Benchmark for FeOCl-type ScOCl (Pmmn)

### Formation energy
| source | value | notes |
|---|---|---|
| DFT-HSE06 | -3.16 eV/atom | calculated |
| expt. | -957.3 kJ/mol, or -3.307 eV/atom | formation enthalpy, 298 K |